formula; space group; case; method; remark; result
HfMoO4; I4_1/amd, #141; neutral antisite molybdenum on the hafnium sublattice, periodic cell with 24 atoms; r2SCAN; -; "calculated widest gap near the Fermi level 1.506 eV; calculated gap between filled and empty levels 1.506 eV"
Ba2Sn3O8; C2/m, #12; (110) surface plane, 17.1 Å thick film; LDA; -; electron affinity 3.2 eV
Rb4ThSe4; P-1, #2; -; r2SCAN; -; volume 41 Å³/atom
SrMg2Au; Cmcm, #63; (110) surface plane, 12.3 Å thick film; PBEsol; -; surface energy 0.9 J/m2
cation-ordered rock-salt Li3NbO4; -; nickel-on-lithium substitution, 1 out of 12; GW (G0W0 from r²SCAN); doubtful; calculated widest gap near the Fermi level 1.414 eV
ZrMo2N3; P63/mcm; -; HISS; -; density of states within about 0.4 eV of the Fermi level 0.388 states/eV per atom
KAgLa2Cd2F12; P-6, #174; -; PBEsol; -; energy of mixing from KLaCdF6 and AgLaCdF6 in the P-6 structure 0.758 meV/atom
Cs4CuAgAs2; C2/m, #12; -; vdW-DF2; -; volume 39 Å³/atom
Ba2Zn4Ga3Si; P-4m2; neutral Ga vacancy (5-fold site), 30-atom cell; HSE06; -; density of states within about 0.4 eV of the Fermi level 0.372 states/eV per atom
Pt2PdNi3; P3m1, #156; (11-20) surface plane, 8.0 Å thick film; HSE06; -; "density of states within about 0.2 eV of the Fermi level 0.333 states/eV per atom; spin polarisation near the Fermi level -28.14 %; largest spin moment on one atom 1.442 μB"
TaRu3Al2; P4/mmm, #123; zirconium-on-tantalum substitution, 1 out of 4; PBEsol+DMFT; -; "largest lasting moment of a d shell in the paramagnet 0.089 μB; largest instantaneous moment of a d shell 1.447 μB"
ZrRhZnIn; F-43m; (110) surface, 4.6 Å film; r2SCAN; -; density of states within about 0.2 eV of the Fermi level 0.840 states/eV per atom
Ga3AlAs4; P3m1; N substituting for As (site 6 of 8), 1 in 24; PBEsol; -; calculated gap between filled and empty levels 0.000 eV
CaZnAsH; R-3m, #166; (11-20) surface plane, 6.1 Å thick film; HSE06; -; calculated smallest direct gap 1.902 eV
Ga2SSeTe; Cm, #8; (010) surface plane, 5.8 Å thick film; r²SCAN+D3(BJ)-ATM+SOC; -; ionization energy 6.0 eV
Cs2CaI4; I4/mmm, #139; selenium-on-iodine substitution (2-fold site), 1 out of 20; HSE06; doubtful: it includes the strain energy of another functional's geometry; substitution energy 2.2 eV
Rh2Ir3Pt3; C222, #21; -; PBEsol; -; volume 14 Å³/atom
Sc2ZrGa2; P4/mbm; (100) surface, 11.4 Å film; PBEsol; -; surface energy 1.8 J/m2
Ir2RhAl4; P2/m, #10; -; BEEF-vdW; -; energy of formation -0.8 eV/atom
Ag2Zn8Ga; C2/m, #12; (001) surface plane, 19.0 Å thick film; r2SCAN; -; "mean distance to the nearest neighbour 2.622 Å; distance between the film's outermost nuclei 17.94 Å; shortest distance between two atoms 2.550 Å"
TaW3Se5Te3; Pm, #6; neutral antisite tantalum on the tungsten sublattice (next to 3 Se and 3 Te), periodic cell with 24 atoms; r²SCAN+rVV10; -; density of states within about 0.4 eV of the Fermi level 0.346 states/eV per atom
NbS; P3m1, #156; -; PBEsol; -; "lattice constant a 3.264 Å; lattice constant c 3.287 Å"
RbKGeF6; P3m1, #156; -; PBEsol; -; bulk modulus 26 GPa
KB2TaO6; Pmn2_1, #31; nitrogen-on-oxygen substitution (site 2 of 4), 1 out of 24; r2SCAN; -; "lattice constant a 7.404 Å; lattice constant b 3.889 Å; lattice constant c 9.256 Å; mean distance from the doped site to its 2 nearest neighbours 2.043 Å; change in volume per atom -1.180 %"